First-principles data

crystal  symmetry  method  result
PbMgF6  R-3  HSE06  calculated least direct gap 5.59 eV; density 4.77 g/cm³; energy above competing phases -54 meV/atom
Bi6O13  Imm2  HSE06  calculated least direct gap 1.91 eV
PbF4  I4/mmm  PBE  calculated least direct gap 2.30 eV
Rb2YBiS4  R-3m  HSE06  calculated least direct gap 2.68 eV